Simulation summary

When amorphous Ta<sub>0.72</sub>Ba<sub>0.28</sub>O<sub>2.08</sub> is calculated with r²SCAN+rVV10 (remark: a learned potential made the glass; this method failed its lab check; its conductivities tend to be low), the AF thermal conductivity at 600 K is 0.626 W/(m K). We ran r²SCAN+rVV10 on amorphous Si<sub>0.95</sub>Al<sub>0.05</sub>O<sub>x</sub>N<sub>y</sub> (N/(N+O) = 0.85) (remark: a learned potential made the glass; this method failed its lab check; its conductivities tend to be low) and found that its AF thermal conductivity at 600 K is 1.73 W/(m K).